Formula; Symmetry; Case; Method; Remark; Result; observed
Al6As5P; Pm, #6; substitutional zinc impurity at the aluminum site (site 5 of 6), 1 out of 12; PBE+D3(BJ); doubtful: it includes the strain energy of another functional's geometry; ΔE_sub 1.32 eV; -
Co3Si4V2; P-3m1, #164; -; GGA-PBE; doubtful: it includes the strain energy of another functional's geometry; formation energy per atom -0.30 eV/atom; -
PtPdGe2; Pmn21; -; GGA-PBE; -; electronic density of states near the Fermi level (within about 0.4 eV) 0.297 states/eV per atom; -
NZr2(001) surface; P4_2/mnm, #136; 8.2 Å thick film; vdW-DF-cx; -; work function φ 3.21 eV; -
Al2C3Zr5; R-3m, #166; neutral zirconium-site vacancy (site 1 of 3), cell size N_atoms = 30; GGA-PBEsol; -; "average outward displacement of the defect's nearest neighbors 0.154 Å; largest displacement of a host atom 0.156 Å"; -
rocksalt ClCs(001) surface; -; 14.2 Å thick film; HSE; -; theoretical band-gap energy 5.76 eV; bulk ClCs (ClCs type, Pm-3m): band gap = 8.3 eV (mostly low-temperature values)
Ge3Mg2O8; -; thin (100)-oriented layer, ca. 10 Å thick, in the ordered crystal's own setting, outermost Mg sites occupied by Sn; GGA-PBEsol; -; E_vac − E_VBM 6.12 eV; -
rhombohedral Bi; R-3m; (10-11) surface, 18.9 Å film; GGA-PBE; -; electronic density of states near the Fermi level (within about 0.2 eV) 0.279 states/eV per atom; -
ordered MgSe0.5Te0.5; Pmn2_1, #31; neutral magnesium-site vacancy (next to 1 Se and 3 Te), 32-site supercell, all Δμ = 0 relative to the elemental phases; GGA-PBEsol; -; ΔE_f 3.88 eV; -
HgSeTeZn(11-20) surface; R3m, #160; 6.6 Å thick film; PET-MAD-S 1.6+D3(BJ) (machine-learned potential); -; surface energy σ 0.33 J/m^2; -
Al2TeSe; -; As substituting for Se in a sheet, 1 in 9; PBE0@PBE; doubtful; electron affinity χ 4.53 eV; -
B3Fe4; C2/c, #15; -; r²SCAN; doubtful: it includes the strain energy of another functional's geometry; formation energy per atom -0.22 eV/atom; -
MoPt2-type Pt2V(001) surface; Immm, #71; 8.4 Å thick film; MEAM (force field); -; surface energy σ 2.90 J/m^2; -
Cu3Au-type CdPt3; -; -; r²SCAN; -; lattice parameter a 4.012 Å; a = 3.977 Å (α', ordered Cu3Au type)
ordered Cd0.5Hg0.5Te(11-20) surface; R3m, #160; 9.2 Å thick film; GGA-PBEsol; -; E_vac − E_VBM 5.08 eV; -
B2CoFe; Pmn2_1, #31; -; MACE-MPA-0 (machine-learned potential); -; average volume per atom 7.7 A^3/atom; -